Within r²SCAN, orthorhombic Pt1 Rh1 Sn2 (space group Pmc2₁, No. 26) (remark: metallic, and in good metals electrons carry most of the heat) is found to have a bulk modulus divided by modulus of rigidity of 2.53, a speed of longitudinal sound waves of 3.95 km s⁻¹, a transverse elastic wave velocity v_t of 2.01 km s⁻¹, a v_m of 2.25 km s⁻¹, a θ_D of 250 K and a theoretical minimum κ_L of 0.62 W/(m K).

hexagonal In2 Ni1 Sc6 (space group P6̄2m, No. 189) was studied in r²SCAN (remark: metallic, and in good metals electrons carry most of the heat), where its bulk modulus divided by modulus of rigidity equals 1.86, its speed of longitudinal sound waves equals 5.19 km s⁻¹, its transverse elastic wave velocity v_t equals 2.90 km s⁻¹, its v_m equals 3.23 km s⁻¹, its θ_D equals 342 K and its theoretical minimum κ_L equals 0.77 W/(m K).

Within r2SCAN+rVV10, triclinic Cs1 P1 S5 V1 (space group P1̄, No. 2) is found to have a bulk modulus divided by modulus of rigidity of 1.88, a speed of longitudinal sound waves of 2.69 km s⁻¹, a transverse elastic wave velocity v_t of 1.50 km s⁻¹, a v_m of 1.67 km s⁻¹, a θ_D of 168 K and a theoretical minimum κ_L of 0.36 W/(m K).

rhombohedral B2 Bi1 Ca1 O6 (space group R3̄, No. 148) was studied in r²SCAN, where its bulk modulus divided by modulus of rigidity equals 2.14, its speed of longitudinal sound waves equals 5.83 km s⁻¹, its transverse elastic wave velocity v_t equals 3.13 km s⁻¹, its v_m equals 3.49 km s⁻¹, its θ_D equals 452 K and its theoretical minimum κ_L equals 1.3 W/(m K).

Within r²SCAN, hexagonal Ba1 O4 Sn3 (space group P6̄2c, No. 190) is found to have a bulk modulus divided by modulus of rigidity of 1.76, a speed of longitudinal sound waves of 3.45 km s⁻¹, a transverse elastic wave velocity v_t of 1.96 km s⁻¹, a v_m of 2.18 km s⁻¹, a θ_D of 241 K and a theoretical minimum κ_L of 0.57 W/(m K).

Within r²SCAN, tetragonal Fe1 Ge4 La2 Mn3 (space group P4̄m2, No. 115) (remark: metallic, and in good metals electrons carry most of the heat) is found to have a bulk modulus divided by modulus of rigidity of 1.48, a speed of longitudinal sound waves of 4.79 km s⁻¹, a transverse elastic wave velocity v_t of 2.86 km s⁻¹, a v_m of 3.16 km s⁻¹, a θ_D of 350 K and a theoretical minimum κ_L of 0.81 W/(m K).

orthorhombic Ca2 Ge1 Te3 (space group Immm, No. 71) was studied in r2SCAN+rVV10, where its bulk modulus divided by modulus of rigidity equals 1.55, its speed of longitudinal sound waves equals 4.14 km s⁻¹, its transverse elastic wave velocity v_t equals 2.44 km s⁻¹, its v_m equals 2.70 km s⁻¹, its θ_D equals 258 K and its theoretical minimum κ_L equals 0.52 W/(m K).

monoclinic Fe2 Si4 Y3 (space group C2/m, No. 12) was studied in r²SCAN (remark: metallic, and in good metals electrons carry most of the heat), where its bulk modulus divided by modulus of rigidity equals 1.49, its speed of longitudinal sound waves equals 6.13 km s⁻¹, its transverse elastic wave velocity v_t equals 3.64 km s⁻¹, its v_m equals 4.03 km s⁻¹, its θ_D equals 456 K and its theoretical minimum κ_L equals 1.1 W/(m K).